{"compound": "Ta(CH3OH)(CH3O)3(NH2)* → Ta(CH3O)3(NH2)* + CH3OH* on TaN(10-11) (ε phase, N-term.)", "method": "rev-vdW-DF2", "d(Ta–O) at the transition state for the bond being cleaved [Å]": 2.79, "modulus of the imaginary harmonic frequency of the transition structure on a rigid slab [cm-1]": 79, "Q_ads^TS (Bader, net) [e]": -0.30, "ΔE_ZPE‡ for the forward reaction [eV]": -0.04}